HgB$_{4}$O$_{6}$F$_{2}$ (P$\bar{1}$, no. 2); r2SCAN; hole density-of-states effective mass 7.8 m₀; effective DOS N$_{v}$ (T = 300 K) 5.5e+20 per cm³; ΔE(VB1–VB2) 0.01 eV
HfPoSe4 (P2/m); r²SCAN+rVV10; hole density-of-states effective mass 0.75 m₀; effective DOS N$_{v}$ (T = 300 K) 1.6e+19 per cm³; ΔE(VB1–VB2) 0.22 eV
SrBi$_{2}$Ta$_{2}$O$_{9}$ (strontium bismuth tantalate) (Cmc2$_{1}$, no. 36); r²SCAN+rVV10; hole density-of-states effective mass 7.3 m₀; effective DOS N$_{v}$ (T = 300 K) 4.9e+20 per cm³; ΔE(VB1–VB2) 0.00 eV
BiIBr4 (C2/c); r²SCAN+rVV10; hole density-of-states effective mass 1.7 m₀; effective DOS N$_{v}$ (T = 300 K) 5.5e+19 per cm³; ΔE(VB1–VB2) 0.27 eV
HgS (mercury sulfide) (Pmmn, no. 59); r²SCAN+rVV10; hole density-of-states effective mass 0.57 m₀; effective DOS N$_{v}$ (T = 300 K) 1.1e+19 per cm³; ΔE(VB1–VB2) 0.04 eV
C$_{12}$H$_{12}$NaO$_{12}$Tb (C222$_{1}$, no. 20); r²SCAN+rVV10; hole density-of-states effective mass 5.5 m₀; effective DOS N$_{v}$ (T = 300 K) 3.2e+20 per cm³; ΔE(VB1–VB2) 0.26 eV
C$_{8}$H$_{7}$EuO$_{9}$S (P$\bar{1}$, no. 2); r²SCAN+rVV10; hole density-of-states effective mass 11 m₀; effective DOS N$_{v}$ (T = 300 K) 9.1e+20 per cm³; energy separation to the next valence band of the same spin 0.00 eV; energy separation between the spin-up and spin-down valence-band maxima 0.09 eV
TlMnBr$_{4}$ (P$\bar{1}$, no. 2); r²SCAN+U+rVV10; hole density-of-states effective mass 3.4 m₀; effective DOS N$_{v}$ (T = 300 K) 1.6e+20 per cm³; energy separation to the next valence band of the same spin 0.15 eV
PbGaCl3 (C2/m); r²SCAN+rVV10; hole density-of-states effective mass 3.7 m₀; effective DOS N$_{v}$ (T = 300 K) 1.8e+20 per cm³; ΔE(VB1–VB2) 0.25 eV
(H$_{3}$O)UO$_{2}$(HSeO$_{3}$)(SeO$_{4}$) (P2$_{1}$/c, no. 14); r²SCAN+rVV10; hole density-of-states effective mass 8.0 m₀; effective DOS N$_{v}$ (T = 300 K) 5.7e+20 per cm³; ΔE(VB1–VB2) 0.00 eV
ScPS4 (P21/c); r²SCAN+rVV10; hole density-of-states effective mass 2.2 m₀; effective DOS N$_{v}$ (T = 300 K) 8e+19 per cm³; ΔE(VB1–VB2) 0.11 eV
C7H2AgI3O2 (P21/c); r²SCAN+rVV10; hole density-of-states effective mass 6.9 m₀; effective DOS N$_{v}$ (T = 300 K) 4.6e+20 per cm³; ΔE(VB1–VB2) 0.00 eV